Computed values

r2SCAN meta-GGA gives the (100) surface plane of Ti₃SnO₈ (#3) (2 O termination above 2 Ti and, on the other side, 2 O termination above TiSn) an average surface energy of 1.64 J m⁻² and an azimuthally averaged mean surface stress (tensile > 0) of -3.1 N/m.

r²SCAN with HSE06 band edges predicts that Sb substituting for Sn (Sb(Sn)) in BaSnF₆ (barium hexafluorostannate) (#148) has a zero-phonon energy for hole capture at a centre of charge -1 of 5.47 eV, a relaxation energy for hole capture in charge state -1 of 1.85 eV, a ⟨ħω⟩ (h⁺ capture, initial q = -1) of 48 meV, a lower bound to the Huang-Rhys S factor for hole capture at a centre in charge state -1 of 38.6, a classical barrier for nonradiative hole capture in charge state -1 of 1.77 eV and a photoluminescence peak energy for radiative recombination of a valence-band hole with the defect in charge state -1 of 3.62 eV.

r2SCAN meta-GGA gives the (010) surface plane of BaSrAg₃ (#63) (Sr termination above Ag) a mean in-plane tensile surface stress of 0.5 N/m.

HSE06 hybrid DFT gives C substituting for O adjacent to Al substituting for Hf (C(O)–Al(Hf)) in ordered Hf₀.₅Zr₀.₅O₂ (#7) (chemically ordered alloy) (remark: the host may rearrange around Al_Hf–C_O(+5); Al_Hf–C_O(+5) may not be converged; the host may rearrange around Al_Hf(+1); the host may rearrange around C_O(+6); C_O(+6) may not be converged) a binding energy Eb (positive = bound) for Fermi level at the host's own trapped hole's level of 2.27 eV.

r²SCAN with HSE06 band edges gives an In-on-Ga antisite defect (In(Ga)) in ordered In₁.₅Ga₀.₅O₃ (#148) (Wyckoff position 3b at (0, 0, 0.5), most favourable chemical potential limit for the defect) a formation energy E_f of the defect with charge 0 for a Fermi level at the top of the valence band of 0.25 eV.

r²SCAN+U gives the (100) surface of NaVSi2O6 (C2/c) (ending in half a plane of NaV over O) an outward relaxation of surface Na atoms relative to the slab center of -0.09 Å and an outward relaxation of surface V atoms relative to the slab center of -1.13 Å.

r2SCAN meta-GGA gives the (001) surface of La2N2Se (C2/c) (ending in N over La) a workfunction of 3.96 eV.

HSE06 hybrid DFT gives the (001) surface of Ba2YAlO5 (P21/c) (ending in O over O and Ba, from the bulk band edges) an ionization potential of 6.22 eV.